First-principles data

1. C15 YRh₂ (111)/hcp Lu (0001) stack: r2SCAN+rVV10 ideal work of separation 3.40 J m⁻², minimum distance across the interface d_min 2.49 Å, contact potential difference -0.228 eV
2. hexagonal Ti (0001)/L-Mg₂NF (001) stack, fit 3: r2SCAN+rVV10 (remark: this method failed a lab check: work of separation) ideal work of separation 1.82 J m⁻²
3. tetragonal Ir₃Si (101)/orthorhombic GdAlO₃ (110) stack: r2SCAN+rVV10 (remark: this method failed a lab check: work of separation) ideal work of separation 1.74 J m⁻²
4. Fm-3m TbTe(100) on Fm-3m Cu(100), fit 3: r2SCAN+rVV10 ideal work of separation 1.84 J m⁻², minimum distance across the interface d_min 2.61 Å, contact potential difference -1.61 eV